Relaxed structures from a DFT study of InAlP2 (P-4m2) with Ge on 3.12% of the Al sites (3.4×10²⁰ cm⁻³); ordered alloy, periodic array of neutral dopants, at the undoped r2SCAN lattice

They can include metastable forms, forms that only their symmetry keeps from distorting, and reference structures, such as a clean host or a free molecule. Many lattices were held, and may come from another functional.

A doped cell (31 Al, 1 Ge, 32 In and 64 P atoms, net moment 0.9 μB), relaxed in r2SCAN on the undoped crystal's lattice:
128
Lattice="16.0655 0 0 0 16.0655 0 8.0328 8.0328 11.3876" pbc="T T T"
In 8.034 0.001 -0.001
In 12.048 0.001 -0.001
In 8.034 4.015 -0.001
In 12.048 4.015 -0.001
In 8.033 8.033 0.001
In 12.049 8.033 0.001
In 8.033 12.049 0.001
In 12.049 12.049 0.001
P 4.077 2.008 1.519
P 8.044 2.008 1.55
P 12.037 2.008 1.55
P 16.005 2.008 1.519
P 4.018 6.028 1.553
P 8.033 6.023 1.551
P 12.049 6.023 1.551
P 16.064 6.028 1.553
P 4.016 10.041 1.551
P 8.032 10.041 1.553
P 12.05 10.041 1.553
P 16.066 10.041 1.551
P 4.018 14.054 1.553
P 8.033 14.058 1.551
P 12.049 14.058 1.551
P 16.064 14.054 1.553
Ge 2.008 2.008 2.847
Al 6.047 2.008 2.848
Al 10.041 2.008 2.847
Al 14.035 2.008 2.848
Al 2.008 6.047 2.846
Al 6.026 6.026 2.847
Al 10.041 6.023 2.846
Al 14.056 6.026 2.847
Al 2.008 10.041 2.847
Al 6.023 10.041 2.848
Al 10.041 10.041 2.847
Al 14.059 10.041 2.848
Al 2.008 14.035 2.846
Al 6.026 14.056 2.847
Al 10.041 14.059 2.846
Al 14.056 14.056 2.847
P 6.028 4.018 4.141
P 10.041 4.016 4.142
P 14.054 4.018 4.141
P 6.023 8.033 4.143
P 10.041 8.032 4.141
P 14.058 8.033 4.143
P 18.074 8.044 4.144
P 6.023 12.049 4.143
P 14.058 12.049 4.143
P 18.074 12.037 4.144
P 10.041 12.05 4.141
P 6.028 16.064 4.141
P 10.041 16.066 4.142
P 14.054 16.064 4.141
P 18.074 4.077 4.175
P 18.074 16.005 4.175
In 4.028 4.021 5.701
In 8.035 4.018 5.695
In 12.047 4.018 5.695
In 16.054 4.021 5.701
In 8.033 8.033 5.693
In 12.049 8.033 5.693
In 16.067 8.034 5.695
In 20.081 8.034 5.695
In 8.033 12.049 5.693
In 12.049 12.049 5.693
In 16.067 12.047 5.695
In 20.081 12.047 5.695
In 4.028 16.061 5.701
In 8.035 16.064 5.695
In 12.047 16.064 5.695
In 16.054 16.061 5.701
P 8.032 6.026 7.246
P 12.05 6.026 7.246
P 8.033 10.041 7.245
P 12.049 10.041 7.245
P 16.065 10.041 7.247
P 20.082 10.041 7.247
P 8.032 14.056 7.246
P 12.05 14.056 7.246
P 8.033 18.074 7.245
P 12.049 18.074 7.245
P 16.065 18.074 7.246
P 20.083 18.074 7.246
P 16.064 6.03 7.25
P 20.084 6.03 7.25
P 16.064 14.052 7.25
P 20.084 14.052 7.25
Al 6.023 6.026 8.541
Al 10.041 6.024 8.539
Al 14.059 6.026 8.541
Al 18.074 6.024 8.541
Al 6.025 10.041 8.54
Al 10.041 10.041 8.54
Al 14.057 10.041 8.54
Al 18.074 10.041 8.541
Al 6.023 14.056 8.541
Al 10.041 14.058 8.539
Al 14.059 14.056 8.541
Al 18.074 14.058 8.541
Al 6.026 18.074 8.543
Al 10.041 18.074 8.541
Al 14.056 18.074 8.543
Al 18.074 18.074 8.542
P 10.041 8.032 9.836
P 14.063 8.031 9.831
P 18.074 8.032 9.835
P 22.085 8.031 9.831
P 10.041 12.05 9.836
P 18.074 12.049 9.835
P 14.063 12.051 9.831
P 22.085 12.051 9.831
P 10.041 16.065 9.836
P 14.059 16.064 9.835
P 18.074 16.066 9.836
P 22.089 16.064 9.835
P 10.041 20.082 9.836
P 14.059 20.083 9.835
P 18.074 20.082 9.836
P 22.089 20.083 9.835
In 8.028 12.06 11.38
In 12.054 12.06 11.38
In 8.031 16.068 11.386
In 12.051 16.068 11.386
In 8.031 20.08 11.386
In 12.051 20.08 11.386
In 8.028 24.087 11.38
In 12.054 24.087 11.38
